Simulation summary

formula; symmetry; method; remark; mixing energy relative to BiSbS3 and ScSbS3 in the C2/m structure [meV/atom]
monoclinic BiS6Sb2Sc; Cm; DFT-LDA; doubtful: it includes the strain energy of another functional's geometry; 9.868